{"formula": "LiV2S4", "sg": "Pnnm, No. 58", "xc": "r2SCAN", "maximum local moment m_max [Bohr magnetons]": 0.78, "magnetization [T]": 0.00, "Fermi-level spin polarization magnitude [%]": 0.0, "magnetic energy difference ΔE = E_other − E_FM (lowest-energy other order) [meV per magnetic atom]": -25}